With r²SCAN, we obtain for Mg6MnO8 [Fm-3m] a bulk modulus of 152 GPa.

Calculations on Ti2NbBi [P42/mmc] with r²SCAN yield a bulk modulus of 127 GPa.

With r²SCAN, we obtain for Cu2CdSiSe4 [P-42m] a bulk modulus of 66 GPa.

With r²SCAN, we obtain for MgHfPd [P4/nmm] a bulk modulus of 92 GPa.